Simulation summary

Task: estimate the r²SCAN molecular dynamics result for the recoil ejection of W from the surface of clean (100) surface of tungsten (13.4 eV recoil of the topmost W atom (9 W-W bonds to the surface) at 25° to the outward normal, random open azimuth, 0.80 nm² supercell, 0 K, one trajectory).
Answer: vertical rise Δz of W at 153.09 fs 3.51 Å, vertical rise Δz of W at 194.86 fs 4.00 Å, vertical rise Δz of W at 251.62 fs 4.52 Å and vertical rise Δz of W at 319.02 fs 5.01 Å